DFT results

ferroelectric orthorhombic ZrO2, As at an interstitial site
functional: HSE06 hybrid DFT
remark: the guest may have taken a host atom's site; this charge state isn't settled
shortest As–Zr separation, defect charge -5: 2.48 Å